Q: What does MACE-MPA-0 (machine-learned potential) give for orthorhombic CuAu5In2 (space group Pmm2, orthorhombic)?
A: The B_0 is 104 GPa.

Task: estimate the HSE06 result for monoclinic MgHg2S3 (space group Cm, monoclinic) (Cm configuration).
Answer: average volume per atom 24.9 Å³ per atom

Task: estimate the DD-PBE0 result for tetragonal BaCa2GaO4F (space group I4/mcm, tetragonal).
Answer: theoretical minimum direct band gap 6.923 eV

Task: estimate the r²SCAN result for hexagonal BaMoSe3 (space group P6_3/mmc, hexagonal) (at a pressure of 4 GPa).
Answer: relative change in volume ΔV/V_0 -7.001 %

Q: What does r2SCAN+SOC give for monoclinic C2H6Cu (space group P2_1/c, monoclinic)?
A: The theoretical electronic band gap is 0.00 eV.

Task: estimate the GGA-PBEsol result for MgRhCuZn (space group Pmmm).
Answer: average volume per atom 13.5 Å³ per atom

Q: What does GGA-PBEsol give for rhombohedral Mg2GaAl3O8 (space group R3m, rhombohedral)?
A: The electron effective mass m* is 0.34 m0.

Task: estimate the r2SCAN+rVV10 result for trigonal Hf2SeS (space group P-3m1, trigonal).
Answer: DOS near E_F (about ±0.4 eV) 0.316 states/eV per atom

Task: estimate the GGA-PBEsol result for monoclinic sodium bismuth titanate (space group C2/c, monoclinic) (remark: doubtful).
Answer: electron effective mass m* 3.56 m0

Q: What does GGA-PBEsol give for La2InTe (space group R-3m)?
A: The C13 is 47.18 GPa, the C33 is 74.89 GPa, the C44 is 45.24 GPa, the Hill-averaged Poisson ratio is 0.323, the aggregate compressional wave velocity V_P is 3.509 km/s and the transverse elastic wave velocity in the polycrystal is 1.794 km/s.

Q: What does GGA-PBEsol give for rhombohedral InGaAl5P7 (space group R3m, rhombohedral) (+2% equibiaxial strain in (0001), other strain components zero)?
A: The electron effective mass m* is 0.35 m0.

Task: estimate the r²SCAN result for Ti2IrPtCu2Al2 (space group P-4m2).
Answer: DOS near E_F (about ±0.2 eV) 0.598 states/eV per atom